Calculated properties

According to r2SCAN+rVV10, a surface Mo atom (bonded to 10 Mo, and to S of the adsorbate; level with the adsorbate-free surface's top heavy atom) beside intact adsorbed thiophene on bare Mo(110) surface (θ = 0.89 nm⁻²) (remark: at best metastable, as a reacted form is lower) has a lower end of the Mo–Mo bond-length range of 2.68 angstrom, a largest bond length d(Mo–Mo) of 3.21 angstrom and a r(Mo_surf–S_ads) of 2.46 angstrom.